Computed values

gas-phase dissociation W(CO)5(py) → W(CO)4(py) + CO, py: pyridine by PBE0-D3(BJ)//ωB97X-D3(BJ) (remark: not checked against measurements) -> bond dissociation energy at 0 K 1.90 eV
reaction 5 Ni(tmeda)Cl2(g) + 13/2 [Al(N(CH3)2)3]2(g) → Ni5Al3(s) + 10 Al(N(CH3)2)2Cl(g) + 5 tmeda(g) + 19 CH3NCH2(g) + 19/2 H2(g), tmeda: tetramethylethylenediamine by r2SCAN+rVV10//rev-vdW-DF2 (remark: this method missed its lab check, putting depositions too far uphill) -> electronic reaction energy 34.70 eV, reaction free energy with each gas at 1 bar (200 °C) 4.37 eV, reaction free energy with each gas at 1 bar (300 °C) -1.06 eV, reaction free energy with each gas at 1 bar (400 °C) -6.49 eV
bare β-Si3N4(0001), O atom (bonded to C, and to Si of the surface; one of 2 alike) of intact adsorbed CoCp(CO)2, coverage 0.67 per nm² by HSE06 ΔSCF on r2SCAN+rVV10 geometries (remark: not checked against measurements; the surface is metastable, as it has a lower form) -> core-level O 1s binding-energy shift (relative to O bonded to C in gaseous CoCp(CO)2) -1.11 eV
HfSiO4 (I41/amd), N on O's site next to P on Si's site, charge -1, spin 1/2, about C1 symmetry, nucleus: O with 1 Si at 1.61 Å and 2 Hf at 2.17 to 2.18 Å, 2.17 Å from the atom with the most spin by HSE06 (remark: this charge is never the stable one; the sign means little, as η is near 1) -> quadrupole coupling eQVzz/h of ¹⁷O 2.78 MHz, field-gradient asymmetry η 0.99
AlN(0001) with a 3:4 ratio of adsorbed F to top-layer Al, surface Al atom (bonded to 3 N, and to C of the adsorbate; 1.8 Å below the adsorbate-free surface's top heavy atom) beside reacted InMe3 (split into C2H6In (on Al and F) and CH3 (on Al)), coverage 1.00 per nm² by r2SCAN ΔSCF on r2SCAN+rVV10 geometries (remark: its lab check passed, but had no case like this; the slab has an unscreened polarization field; the slab's own field lowers the top's lines by roughly 0.55 eV against the substrate's; other products may be lower) -> core-level Al 2p3/2 binding-energy shift (relative to the substrate's own line) 0.36 eV, initial-state part of the Al 2p3/2 shift (relative to the substrate's own line) 0.34 eV
reaction Ni(acac)2(g) + 2 SiH2Cl2(g) → NiSi(s) + 2 Hacac(g) + SiCl2(g) + 2 HCl(g), Hacac: acetylacetone (enol), acac: acetylacetonate by ωB97M-V with measured sublimation enthalpies and rev-vdW-DF2's formation energy of the solid (remark: this method missed its lab check) -> reaction enthalpy at 298 K 1.26 eV
adsorbate-free (-111) face of monoclinic-phase HfO2, band of the antisymmetric C-H stretch of CH3 bonded to Si (3 modes per cell) at the reacting site after the step SiMe2(NMe2)2 → SiMe2(NMe2)* + NMe2*, 1.3 nm² cell by r2SCAN+rVV10 (remark: not checked against measurements; the product may have lower forms) -> infrared intensity (per cell, field normal to the surface) 9.0 km/mol
the reaction MoCl5(g) + 9/4 Si2H6(g) → MoSi2(s) + 5/2 SiCl2(g) + 27/4 H2(g) by ωB97M-V with measured sublimation enthalpies and rev-vdW-DF2's formation energy of the solid (remark: this method missed its lab check) -> reaction enthalpy at 298 K -3.63 eV
wurtzite GaN (P63mc, no. 186), cadmium atom occupying a gallium lattice site complexed with an oxygen atom occupying a nitrogen lattice site (CdGa–ON), charge 0, atom: Cd with 3 N at 2.16 Å and 1 O at 2.28 Å, part of the defect by HSE06 ΔSCF on r2SCAN geometries (remark: such values missed their lab check, which had only other elements) -> core-level Cd 3d binding-energy shift (relative to Cd on Ga's site at charge -1) 0.85 eV
(CH3)2NNH2* dissociation into N(CH3)2* and NH2* on Mo(110) with 10.7 preadsorbed CO per nm², 1.12 nm² cell by harmonic transition-state theory on optB88-vdW//rev-vdW-DF2 (remark: the same calculation in rev-vdW-DF2 missed its lab check on clean surfaces' barriers; any barrier to entering the layer is left out; may be too fast, as any rise to the separated fragments isn't counted) -> log10 of the reaction probability per collision from the gas (300 °C, if the layer doesn't block it) -5.2
HfN (Fm-3m, no. 225), vacancy-assisted beryllium migration, on N's site, paired with a vacancy of N by RPBE on r2SCAN geometries (remark: the same calculation in r2SCAN missed its lab check) -> activation energy of diffusion at a fixed vacancy concentration 3.63 eV
bare Cu2O(111), surface O atom (bonded to 2 Cu, and to Si of the adsorbate; 0.3 Å above the adsorbate-free surface's top heavy atom) beside reacted SiH4 (split into SiH3 (on Cu and O) and H (on Cu)), coverage 0.81 per nm² by r2SCAN on r2SCAN+rVV10 geometries (remark: another termination may be more stable; the surface is metastable, as it has a lower form; includes a rearrangement of the slab; other products may be lower) -> Bader charge of O (ground state) -1.43 e, Bader charge of O (with the core hole, counting its charge) -0.88 e
amorphous In-Ga-Zn-O (In:Ga:Zn = 2:1:1), O atom (bonded to 4 In; 3.52 Å from the defect) at an O vacancy holding one H (charge +1; as H on metal; the missing O was bonded to 1 In and 2 Ga; nearest metals Ga at 1.7 Å, Ga at 2.2 Å, In at 2.3 Å, In at 3.0 Å and Zn at 3.4 Å) by r2SCAN (remark: such values missed their lab check; a learned potential made the glass) -> quadrupole coupling C_Q of ¹⁷O 2.20 MHz, field-gradient asymmetry η 0.85
amorphous In-Zn oxide (In:Zn = 5:1), In atom (bonded to 5 O; to 6 O without the defect; 2.51 Å from the defect) at an O vacancy holding two H (charge 0; as two H on metals; the missing O was bonded to 2 In and 1 Zn; nearest metals Zn at 2.0 Å, In at 2.2 Å, In at 2.5 Å, Zn at 2.7 Å and In at 3.5 Å) by r2SCAN (remark: such values missed their lab check, which had only other elements; a learned potential made the glass; includes a lasting rearrangement of the glass) -> quadrupole coupling C_Q of ¹¹⁵In -264 MHz, field-gradient asymmetry η 0.50
β-Ga2O3 (C2/m), Li on Ga's site next to a vacancy of O, charge +1, spin 1/2, on the Ga site with 4 O at a mean 1.84 Å and the O site with 3 Ga at a mean 1.91 Å, about C1 symmetry, nucleus: O with 3 Ga at 1.86 to 2.01 Å, 2.53 Å from the atom with the most spin by r2SCAN on HSE06 geometries (remark: in a test radical the isotropic part was over 25% off the all-electron value) -> isotropic ¹⁷O hyperfine coupling a -38.0 MHz, axial ¹⁷O hyperfine coupling b (A∥ = a + 2b) -28.2 MHz
dissociation of adsorbed P(CH3)3 into adsorbed P(CH3)2 and CH3 on Al/Cu-terminated η2-CuAl(001) (axis setting b < c < a) by rev-vdW-DF2 -> C-P distance in the transition state (breaking bond) 2.41 Å, magnitude of the transition state's imaginary frequency (rigid slab) 348 cm-1, net Bader charge on the adsorbate in the transition state -0.75 e, zero-point correction to the forward barrier -0.11 eV
gas-phase abstraction Ti(CH3)2Cp2 + OH → Ti(CH2)(CH3)Cp2 + H2O by ωB97X-D3(BJ) -> C-H distance (reacting bond in the first reactant) 1.10 Å, C-H Mayer bond order (reacting bond in the first reactant) 0.91, Hirshfeld charge on the Ti in the first reactant 0.34 e, Hirshfeld charge on the C at the reaction site in the first reactant -0.28 e
added Bi atom in a-SiN:H (H content 20 at.%), charge 0, mean over cells by PBEsol on r2SCAN geometries (remark: not checked against measurements; the glass is a bond-switching model; a lower path may be missing; charge or spin leaves the guest in some cells; an electronic state is unsure) -> barrier to migrate 10 Å from its lowest site 3.63 eV
a bilayer of PtSSe (Se-Pt-S from the bottom) on PtSSe (S-Pt-Se from the bottom) sliding from AbC AbC to AbC BcA stacking, sites lettered from the bottom, anions in capitals by rev-vdW-DF2 (remark: not checked against measurements; sensitive to the choice of valence shells) -> interlayer binding energy (in AbC AbC stacking) 19.99 meV/Å², sliding barrier (out of AbC AbC stacking) 29.77 meV per unit cell, sliding barrier per area (out of AbC AbC stacking) 2.612 meV/Å², sliding barrier (out of AbC BcA stacking) 12.51 meV per unit cell, peak interlayer shear stress (out of AbC AbC stacking) 645 MPa
pristine Ru(0001), surface Ru atom (bonded to 9 Ru, and to 2 C of the adsorbate; 0.1 Å above the adsorbate-free surface's top heavy atom; one of 2 alike) beside the adsorbed product of the step Ru(EtCp)2 → Ru(EtCp)* + EtCp*, coverage 0.99 per nm² by r2SCAN+rVV10 (remark: the product may have lower forms) -> shortest bond length Ru-Ru 2.64 Å, longest bond length Ru-Ru 2.74 Å, shortest bond length Ru-C (to the adsorbate) 2.26 Å, longest bond length Ru-C (to the adsorbate) 2.31 Å
a regular Si-O bond near the interface of SiO2 on Si(001), 0.7 Å into the amorphous SiO2 from interface 1, total charge 0, reaction: among the atoms of Si-O + HF, a step that breaks F-H and forms Si-F and O-H by r2SCAN (remark: one path at one site in one model; the reactants have a lower arrangement; not checked against measurements) -> reaction energy (final less initial state) 0.55 eV
SiO2/strained-Si0.5Ge0.5(001) (in-plane lattice constant of Si), Si atom (bonded to 3 O at 1.62 to 1.65 Å and 1 Si at 2.58 Å; 1.3 Å from the defect's centre; 1.2 Å into the amorphous SiO2 from the interface) at an O vacancy (charge 0; 0.7 Å into the amorphous SiO2 from the interface) in a stack by r2SCAN ΔSCF on HSE06 geometries (remark: atoms' shifts narrowly missed their lab check; one small model of the interface; the alloy is an ordered stand-in; the frozen core made Si's shifts 12% too large in test molecules) -> core-level Si 2p binding-energy shift (relative to the same atom without the defect) -1.02 eV
C on N's site with added H near the interface of Al2O3 on GaN(0001), 6.1 Å into the GaN from interface 2, the N face, (000-1), of GaN against Al2O3 by HISS (remark: one site in one model; shallow levels aren't counted) -> stable charge across the gap of GaN 0.00 e
amorphous In-Ga-Zn-O (In:Ga:Zn = 2:1:3), In atom (bonded to 5 O; to 6 O without the defect; 2.36 Å from the defect) at an O vacancy (charge +2; the missing O was bonded to 1 In, 1 Ga and 2 Zn; nearest metals Zn at 2.1 Å, Zn at 2.3 Å, In at 2.4 Å, Ga at 2.4 Å and Zn at 3.3 Å) by LAK on r2SCAN geometries (remark: such values missed their lab check, which had only other elements; a learned potential made the glass) -> quadrupole coupling C_Q of ¹¹⁵In 223 MHz
(101) surface of α-cristobalite SiO2 with 4.9 Q³ silanols/nm², band of the Si-O stretch of OH bonded to Si (mixed with the bend of OH bonded to Si; the lower in wavenumber of 2 such; one mode per cell) at the reacting site after the step O-H* + Ru(EtCp)(dmpd) → O-Ru(dmpd)* + EtCpH (dmpd = 2,4-dimethylpentadienyl), 1.6 nm² cell by rev-vdW-DF2 (remark: the product may have lower forms) -> mean length of the stretching bonds 1.635 Å
Ti2AlC (P63/mmc), MAX-phase structure, in shear on (0001) along [2-1-10], other stresses relaxed by RPBE -> true shear stress (at 15.8% shear strain) 9.71 GPa, true shear stress (at 17.5% shear strain) 9.03 GPa
amorphous In-Ga-Zn-O (In:Ga:Zn = 4:1:1), O atom (bonded to 2 In and 1 Ga; 3.04 Å from the defect) at an O vacancy holding one H (charge +1; as H on metal; the missing O was bonded to 3 In; nearest metals In at 2.1 Å, In at 2.3 Å, In at 2.5 Å, In at 3.1 Å and In at 3.2 Å) by HSE06 on r2SCAN geometries (remark: such values missed their lab check; a learned potential made the glass) -> quadrupole coupling C_Q of ¹⁷O 4.97 MHz
amorphous In-Ga-Zn-O (In:Ga:Zn = 1:3:2), Zn atom (bonded to 4 O; 3.79 Å from the defect) at an O vacancy (charge 0; the missing O was bonded to 2 Ga and 1 Zn; nearest metals Ga at 1.7 Å, Ga at 1.7 Å, Zn at 2.8 Å, Ga at 3.2 Å and Ga at 3.3 Å) by LAK on r2SCAN geometries (remark: such values missed their lab check; a learned potential made the glass) -> quadrupole coupling C_Q of ⁶⁷Zn -36.0 MHz
amorphous oxide of In and Ga in the atomic ratio 2:1, In atom (bonded to 6 O at 2.02 to 2.57 Å), defect-free, quenched sample 5 by HSE06 on r2SCAN geometries (remark: such values missed their lab check, which had only other elements; a learned potential made the glass) -> quadrupole coupling C_Q of ¹¹⁵In -334 MHz
reaction CoCp2* → Co(Cp)* + (Cp)* on Co/Si-terminated CoSi(100) precovered with 5.1 CH3 per nm², 1.56 nm² cell by harmonic transition-state theory on RPBE//rev-vdW-DF2 (remark: a lower path may have been missed; DFT didn't follow the whole path; may be too fast, as any rise to the separated fragments isn't counted; the reactant is unbound in this method, so this means little) -> log10 of the forward rate constant in s⁻¹ (200 °C) -11.0, log10 of the forward rate constant in s⁻¹ (300 °C) -6.7, log10 of the forward rate constant in s⁻¹ (400 °C) -3.7
FE Hf0.5Zr0.5O2(111) (Pca2_1) between (111)-oriented iridium plates with no voltage across them, 6 cation planes thick, ordered alloy, fcc Ir strained to fit the film, abrupt single-domain model, polarization counted from cubic fluorite, with 1/2 O added and 1/2 H added for each outermost cation at its top interface, polarized toward the top interface by PBEsol on r2SCAN+rVV10 geometries (remark: not checked against measurements; includes any change in the interface's reconstruction) -> energy change from the stoichiometric interface (relative to O2 and H2 at 0 K, uncorrected) -2.67 eV per OH added
Mg-substituted polar orthorhombic Hf0.5Zr0.5O2 with Mg on 6.25% of cation sites and 3.12% of the O sites vacant to compensate it, (111) film at -2% biaxial strain, one quasi-random Hf15Zr15Mg2O62 cell, uniform polarization reversal with oxygen crossing the cation planes, through Pbcm by PBEsol (remark: not checked against measurements) -> switching barrier 141.4 meV per formula unit, energy of the reversed state relative to the start, with the dopants left in place 9.7 meV per formula unit, spontaneous polarization (half the charge switched along c) 69.1 μC/cm²